The initial uptake of bis(ethylcyclopentadienyl)ruthenium after the inhibitor acetic acid (100 Pa; a full layer wherever it stays) on adsorbate-free Ru(0001) against model SiOCH (methylated a-SiO2, 2.8 Si-bound CH3 and 1.4 OH per square nanometre) (precursor gas at 10 Pa) was studied in transition-state theory on rev-vdW-DF2//r2SCAN+rVV10 (no better than guessing on published processes) (remark: this method missed its lab check on sticking probabilities; first steps on ideal surfaces, not a film's selectivity; one patch of a glass that a learned potential made; the slab may have a lower form; this approach missed its lab check on selectivity; uptake on Ru(0001) is rough), where its log10 of the uptake rate on Ru(0001) over that on SiOCH (150 °C) equals -14.3, its log10 of the uptake rate on Ru(0001) over that on SiOCH (250 °C) equals -12.7 and its log10 of the uptake rate on Ru(0001) over that on SiOCH (350 °C) equals -11.5.